Computed values

Within scalar-relativistic Hartree-Fock, an isolated pair of neutral Co and Sn atoms (lowest electronic state found, head-on collision, by centre-of-mass energy) (remark: not checked against measurements) is found to have a distance of closest approach r0 at E = 1 eV of 2.146 Å, a distance of closest approach r0 at E = 3 eV of 1.965 Å, a distance of closest approach r0 at E = 10 eV of 1.685 Å, a distance of closest approach r0 at E = 30 eV of 1.400 Å, a distance of closest approach r0 at E = 100 eV of 1.113 Å and a distance of closest approach r0 at E = 300 eV of 0.859 Å. an isolated pair of neutral Sn and La atoms (lowest electronic state found, head-on collision, by centre-of-mass energy) was studied in scalar-relativistic Hartree-Fock (remark: not checked against measurements), where its distance of closest approach r0 at E = 1 eV equals 2.428 Å, its distance of closest approach r0 at E = 3 eV equals 2.242 Å, its distance of closest approach r0 at E = 10 eV equals 1.948 Å, its distance of closest approach r0 at E = 30 eV equals 1.649 Å, its distance of closest approach r0 at E = 100 eV equals 1.303 Å and its distance of closest approach r0 at E = 300 eV equals 1.014 Å.